DFT results

orthorhombic ordered GeS0.25Se0.25Te0.5 in Fmm2, #42 was studied in HSE06, where its lattice constant a equals 7.969 Å, its lattice constant b equals 11.65 Å, its length of lattice vector c equals 8.665 Å, its theoretical density equals 5.423 g/cm3 and its mean distance to the closest neighbouring atom equals 2.627 Å.

Within LDA, Sc3As2Se in P-3m1 (+1.5% uniaxial strain along [11-20]) is found to have an optical reflectivity at a wavelength of 589 nm of 37.83 %, a n at 589 nm of 3.374, an optical extinction coefficient at a wavelength of 589 nm of 1.605, a n at 193 nm of 1.843 and an optical extinction coefficient at a wavelength of 193 nm of 2.021.

tetragonal SnNiPd2 in P4/mmm, #123 was studied in r2SCAN, where its heat of formation equals -0.34 eV/atom.

Within GFN1-xTB (tight binding), hexagonal SiC in P63/mmc, #194 is found to have a theoretical direct gap Eg,dir of 1.621 eV. As measured, SiC (cubic, F-43m) has a smallest direct gap of 6.0 eV (300 K).

Within PBEsol, Ag3CrH6 in C2/m is found to have a theoretical density of 6.885 g/cm3, a mean distance to the closest neighbouring atom of 1.776 Å, a lattice constant a of 8.895 Å, a lattice constant b of 5.038 Å, a length of lattice vector c of 4.734 Å and a cell angle beta (conventional cell) of 119.8 degrees.

monoclinic C2H12F6N6Ti in C2/m, #12 (at a pressure of 8 GPa) was studied in r2SCAN+D3(BJ), where its theoretical direct gap Eg,dir equals 2.963 eV.

Within HSE06, trigonal W2SnSe4Te2 in P3m1, #156 is found to have a near-Fermi-level density of states (DOS, window half-width ≈ 0.2 eV) of 0.179 states/eV per atom.

Within LDA, tetragonal CrBaO4 in I41/a, #88 (at a pressure of 10 GPa) is found to have a theoretical direct gap Eg,dir of 2.734 eV. As measured, CrBaO4 (Pnma) at ambient pressure has a band gap of 2.63 eV.

tetragonal SnCoF6 in I4/m, #87 (AFM, alternating (001) planes) was studied in PBEsol, where its theoretical density equals 4.044 g/cm3 and its mean distance to the closest neighbouring atom equals 1.984 Å.

tetragonal ordered IrNiCuAl0.5Ga2.5 in I4mm, #107 (at a pressure of 4 GPa) was studied in r2SCAN, where its volumetric change equals -2.140 %.

Ni5LiP in P4/mmm (+4.5% uniaxial strain along [110], other dimensions held) was studied in r2SCAN-L, where its theoretical electronic band gap equals 0.00 eV.

Within SCAN+rVV10, trigonal TiSc2Sr3O9 in P-3m1, #164 is found to have a near-Fermi-level density of states (DOS, window half-width ≈ 0.4 eV) of 0.661 states/eV per atom.

Fe2CrCSn in P4/mmm was studied in WC, where its near-Fermi-level density of states (DOS, window half-width ≈ 0.2 eV) equals 0.841 states/eV per atom, its spin polarization ratio near the Fermi energy equals -26.22 % and its maximum spin magnetic moment on a single atom equals 1.447 μB.

La2Pd2O7 in Fd-3m was studied in PBEsol (remark: doubtful), where its static dielectric constant ε0 equals 19.6.

rhombohedral Al2Cu3AgNi2 in R3m, #160 was studied in PBEsol, where its heat of formation equals -0.21 eV/atom.

orthorhombic ZnTa2 in Fmmm, #69 (-1% [010] uniaxial strain) was studied in r2SCAN, where its optical reflectivity at a wavelength of 589 nm equals 52.10 %, its n at 589 nm equals 2.924, its optical extinction coefficient at a wavelength of 589 nm equals 3.003, its n at 193 nm equals 1.515 and its optical extinction coefficient at a wavelength of 193 nm equals 2.329.

NiAs-type ZrTe in P63/mmc was studied in r2SCAN, where its near-Fermi-level density of states (DOS, window half-width ≈ 0.2 eV) equals 0.384 states/eV per atom.

trigonal Al5Ag4Ni in P3m1, #156 (-3% (0001) biaxial strain) was studied in r2SCAN, where its lattice constant a equals 2.794 Å, its length of lattice vector c equals 22.37 Å, its theoretical density equals 6.865 g/cm3, its mean distance to the closest neighbouring atom equals 2.685 Å, its shortest Al–neighbor distance in the first coordination shell equals 2.446 Å and its distance from Al to its farthest first-shell neighbor equals 2.836 Å.

tetragonal Al5Co2Mn in I4/mmm, #139 was studied in PET-OMat-S (machine-learned potential), where its Voigt–Reuss–Hill shear modulus equals 78.54 GPa, its modulus of elasticity (Hill average) equals 196.1 GPa, its elastic stiffness c11 equals 223.8 GPa, its elastic stiffness c12 equals 78.62 GPa, its elastic stiffness c13 equals 91.09 GPa and its elastic stiffness c33 equals 198.6 GPa.

A15 V3Sn in Pm-3n (-1.5% biaxial strain in the (111) plane) was studied in rev-vdW-DF2 (remark: doubtful: the average over energy may be far from the value at the Fermi level itself, and can even change the other way), where its near-Fermi-level density of states (DOS, window half-width ≈ 0.2 eV) equals 1.514 states/eV per atom.

rhombohedral ordered Cd0.2Zn0.8S0.4Se0.6 in R3m, #160 ((0001) in-plane biaxial strain of +2.4%, no out-of-plane cell relaxation) was studied in PET-OMat-S (machine-learned potential), where its ΔE vs. the undeformed cell equals 10.69 meV per atom and its direction-averaged in-plane stress σip (positive for tension) equals 2.893 GPa.

monoclinic C4HN5 in P21/c, #14 (+0.5% [100] uniaxial strain) was studied in r2SCAN+D3(BJ), where its conduction-band effective mass equals 2.57 m_e.

A two-dimensional crystal of MgCl2 (-0.5% equibiaxial in-plane strain) was studied in GLLB-SC, where its conduction-band effective mass equals 0.42 m_e.

trigonal TiZr2S6 in P-31m, #162 (P-31m configuration, 33% heteroatomic pairs) was studied in PBE0-1/3, where its theoretical electronic band gap equals 2.51 eV.